{"formula": "GaFeV₂", "sg": "No. 40", "xc": "DFT-HSE06", "theoretical band-gap energy [eV]": 0.00}
{"formula": "AuNi₂MgN", "sg": "No. 123", "xc": "PBEsol+DMFT", "largest persistent d-electron local moment in the paramagnet [μB]": 0.124, "largest equal-time local magnetic moment of any d shell [μB]": 1.039}
{"formula": "CaRbBrI₂", "sg": "No. 11", "xc": "PBEsol+D3(BJ)", "hole effective mass (harmonic mean over directions) [m₀]": 1.832}
{"formula": "Nb₃TiC₃", "sg": "No. 160", "case": "Vac_C× (site 2 of 3), supercell size: 28 atoms, reference: pure elements", "xc": "DFT-HSE06", "remark": "doubtful: it includes the strain energy of another functional's geometry", "energy of formation [eV]": 1.64}
{"formula": "YSeO₃F", "sg": "No. 14", "case": "P_O (3-fold site), 1 out of 12", "xc": "SevenNet-l3i5 (machine-learned potential)", "ΔE_sub [eV]": 4.50}
{"formula": "Ti2InS", "sg": "R3m", "xc": "DFT-PBEsol", "softest optical mode frequency at q = 0 (negative if unstable) [cm⁻¹]": 90.38}
{"formula": "NiBi2F8", "sg": "C2/m", "xc": "r2SCAN+rVV10", "remark": "not the ground state", "largest on-site spin moment [μB]": 1.766}
{"formula": "Ni₃CoFe₄B₄", "sg": "No. 38", "case": "Hᵢ×, supercell of 36 atoms", "xc": "DFT-r2SCAN", "density of electronic states g(E) within roughly 0.4 eV on either side of the Fermi level [states/eV per atom]": 0.563, "spin polarization near EF [%]": -47.55, "net spin magnetization integrated over the cell [μB]": 33.38, "largest on-site spin moment [μB]": 2.458}
{"formula": "MgBrAt", "sg": "No. 12", "xc": "rVV10", "Hill shear modulus [GPa]": 8.82, "Hill-averaged Young's modulus [GPa]": 23.11, "Poisson's ratio νH in the Hill approximation": 0.310}
{"formula": "hexagonal diamond elemental silicon", "case": "Rh_Si, 1 out of 36", "xc": "DFT (LDA)", "theoretical energy gap between occupied and unoccupied states [eV]": 0.000}
{"formula": "In₃Au₄Sb", "sg": "No. 139", "case": "Vac_Au× (next to 4 In and 2 Sb), supercell size: 32 atoms, reference: pure elements", "xc": "PET-MAD-S 1.6 (machine-learned potential)", "energy of formation [eV]": 0.28}
{"formula": "IrTiSc", "sg": "No. 157", "case": "Mn_Ti, 1 out of 9", "xc": "DFT-PBEsol", "density of electronic states g(E) within roughly 0.4 eV on either side of the Fermi level [states/eV per atom]": 1.040, "spin polarization near EF [%]": -3.28, "net spin magnetization integrated over the cell [μB]": 1.628, "largest on-site spin moment [μB]": 2.741}
{"formula": "Sc2Ru3In", "sg": "Cmmm", "case": "(100) surface, 6.6 Å film", "xc": "DFT-HSE06", "density of electronic states g(E) within roughly 0.2 eV on either side of the Fermi level [states/eV per atom]": 0.514}
{"formula": "MgYPd5P2", "sg": "P4/mmm", "case": "neutral Mg vacancy, 36-atom cell, from the pure elements", "xc": "SevenNet-0 (machine-learned potential)", "energy of formation [eV]": 2.60}
{"formula": "Cr₂SrK₂O₈", "sg": "No. 166", "xc": "PET-OMAD-S (machine-learned potential)", "atomic volume [Å3/atom]": 14.7}
{"formula": "NiHfGe₂", "sg": "No. 31", "case": "(100) surface, thickness t = 3.9 Å", "xc": "r2SCAN+rVV10", "density of electronic states g(E) within roughly 0.2 eV on either side of the Fermi level [states/eV per atom]": 0.354}
{"formula": "MoTiGe₄", "sg": "No. 12", "case": "substitutional vanadium impurity at the Ti site, 1 out of 6", "xc": "r2SCAN+D3(BJ)", "density of electronic states g(E) within roughly 0.4 eV on either side of the Fermi level [states/eV per atom]": 0.350}
{"formula": "In₂Ba₃AsP₃", "sg": "No. 8", "xc": "DFT-r2SCAN", "atomic volume [Å3/atom]": 30.5}
{"formula": "Nb₃TaP₄", "sg": "No. 1", "case": "Vac_Nb× (site 3 of 4), supercell of 32 atoms", "xc": "DFT-HSE06", "theoretical energy gap between occupied and unoccupied states [eV]": 0.000}
{"formula": "ZnLaAsN", "sg": "No. 160", "case": "(112̄0) surface, thickness t = 4.0 Å", "xc": "DFT-HSE06", "electron work function [eV]": 4.15}
{"formula": "BaPdGa", "sg": "P213", "xc": "DFT-PBEsol", "bulk elastic modulus [GPa]": 50}
{"formula": "Au₅Cr", "sg": "No. 65", "case": "Oᵢ×, supercell of 24 atoms", "xc": "DFT-PBEsol", "density of electronic states g(E) within roughly 0.4 eV on either side of the Fermi level [states/eV per atom]": 0.451, "spin polarization near EF [%]": -4.09, "net spin magnetization integrated over the cell [μB]": 1.578, "largest on-site spin moment [μB]": 3.646}
{"formula": "Ge₄SSeTe₂", "sg": "No. 160", "case": "Vac_Se×, supercell size: 32 atoms, reference: pure elements", "xc": "DFT-HSE06", "remark": "doubtful: it includes the strain energy of another functional's geometry", "energy of formation [eV]": 1.47}
{"formula": "Tl₃SeF", "sg": "No. 11", "case": "(100) surface, thickness t = 15.2 Å", "xc": "LAK", "E_vac − E_VBM [eV]": 3.88}